Ir₂ZrMgSb₂ (1 0 1) surface (space group P4̄m2) / RPBE / DFT-RPBE adsorption energy E_ad of molecularly adsorbed CH₄: -0.11 eV / RPBE energy of CH₄ fragments coadsorbed on neighboring sites: -0.54 eV